TaPt3S8, sheet by WC (remark: doubtful: it includes the strain energy of another functional's geometry) → E_mix (reference: TaS2 and PtS2 sheets of the same type) 99.61 meV atom⁻¹